crystal	space group	case	theory	result
Cd₂RbBO₃Br₂	R32	-	HSE06	calculated minimum direct band gap 4.667 eV
ordered Hf₀.₅Zr₀.₅Ni₂B₂	Cmmm	[001]–[010] shear strain: +2.4%	optB88-vdW	D(E) averaged from about 0.2 eV below to about 0.2 eV above E_F 0.551 states/eV per atom
Sc₂SbBi	P6₃/mmc	at 2 GPa	PET-OMat-S (machine-learned potential)	wavenumber of the lowest-lying optical phonon at the Brillouin zone centre (negative if imaginary) 55.64 cm-1
Ca2HgNAs	P4/mmm	on the lattice of Ca2HgNSb	rVV10	D(E) averaged from about 0.2 eV below to about 0.2 eV above E_F 0.343 states/eV per atom